DFT results

bare rutile TiO2(110), ordered monolayer of the thiol C6H5F9S (R-SH → RS* + H*, R = 1H,1H,2H,2H-perfluorohexyl, H* on a surface anion), 2.09 molecules per nm², 2 per cell; rev-vdW-DF2 (remark: sensitive to the slab's thickness); number of gauche bonds in the tails 0 per cell; mean number of bonds to the surface 1 per molecule; mean bond length from the molecule's S to the surface's Ti 2.38 Å
bare Ti(0001), ordered monolayer of the amine C12H27N (R-NH2 → RNH2*, R = dodecyl), 3.85 molecules per nm², 2 per cell; rev-vdW-DF2 (remark: r2SCAN+rVV10's magnetism here may be an artefact; without spin, though the layer may be magnetic); number of gauche bonds in the tails 0 per cell; mean number of bonds to the surface 1 per molecule; mean bond length from the molecule's N to the surface's Ti 2.23 Å
hydroxylated rutile SnO2(110), with 4.7 terminal OH and 4.7 bridging OH per nm², ordered monolayer of the aminosilane C14H16F17NSi (O-H* + R-SiMe2(NMe2) → O-SiMe2R* + HNMe2, R = 1H,1H,2H,2H-perfluorodecyl), grafting density 2.33 molecules/nm², 1 per simulation cell; rev-vdW-DF2 (remark: sensitive to the slab's thickness); number of gauche bonds in the tails 0 per cell; mean number of bonds to the surface 1 per molecule; bond length from the molecule's Si to the surface's O 1.69 Å
bare tetragonal SrTiO3(001), SrO-ended, ordered monolayer of the amine C12H27N (R-NH2 → RNH2*, R = dodecyl), 3.3 molecules per nm², 1 per cell; rev-vdW-DF2; number of gauche bonds in the tails 0 per cell; mean number of bonds to the surface 2 per molecule; mean bond length from the molecule's N to the surface's Sr 2.99 Å
pristine Co(0001), ordered monolayer of the phosphonic acid C12H24F3O3P (R-PO(OH)2 → RPO3H* + ½ H2, R = 12,12,12-trifluorododecyl), grafting density 4.76 molecules/nm², 1 per simulation cell; rev-vdW-DF2; number of gauche bonds in the tails 0 per cell; mean number of bonds to the surface 2 per molecule; mean bond length from the molecule's O to the surface's Co 2.05 Å
clean ZrN(100) surface, ordered monolayer of the carboxylic acid C9H18O2 (R-COOH → RCOO* + ½ H2, R = octyl), grafting density 3.18 molecules/nm², 1 per simulation cell; rev-vdW-DF2; number of gauche bonds in the tails 0 per cell; mean number of bonds to the surface 2 per molecule; mean bond length from the molecule's O to the surface's Zr 2.21 Å
bare W(110), ordered monolayer of the carboxylic acid C13H23F3O2 (R-COOH → RCOO* + ½ H2, R = 12,12,12-trifluorododecyl), 4.04 molecules per nm², 2 per cell; rev-vdW-DF2 (remark: a carboxylate has bent over, and binds through its carbon too); number of gauche bonds in the tails 0 per cell; mean number of bonds to the surface 4 per molecule; mean bond length from the molecule's O to the surface's W 2.15 Å; mean bond length from the molecule's C to the surface's W 2.45 Å
4H-SiC(0001) with one OH on every top-layer Si atom, ordered monolayer of the aminosilane C15H36N2Si (O-H* + R-SiMe2(NMe2) → O-SiMe2R* + HNMe2, R = 11-aminoundecyl), grafting density 3.05 molecules/nm², 1 per simulation cell; rev-vdW-DF2 (remark: on the hexagonally stacked one of this polytype's two terraces); number of gauche bonds in the tails 0 per cell; mean number of bonds to the surface 1 per molecule; bond length from the molecule's Si to the surface's O 1.68 Å